Simulation summary

F_O in the a-HfO2/a-SiO2 stack between TiN(001) contacts with 1.7 excess O per nm², 9.0 Å from the electrode's outer plane at interface 2 (with the amorphous SiO2) and 1.8 Å from the boundary between the oxides, in the amorphous SiO2, at a site bonded to 2 Si, 8.6×10¹³ per cm² | r²SCAN (remark: one site in one model) | charge state at the electrode's Fermi level 1 e | number of Bader electrons that the electrode gains from the defect 0.44 | Bader charge of the F atom -0.88 e | length of the F atom's shortest bond, to Si 1.640 Å
Al replacing Hf in the TiN(001)/m-HfO2(010)/TiN(001) stack with 3.7 additional O per square nanometre, interface 1, m-HfO2 side, 8.4 Å from the electrode's surface plane, site bonded to 7 O, 9.4×10¹³ /cm² | HSE (remark: one site in one model) | charge state at the electrode's Fermi level -1 e | number of Bader electrons that the electrode gains from the defect -0.46 | length of the Al atom's shortest bond, to O 1.870 Å | Bader charge of the Al atom 2.59 e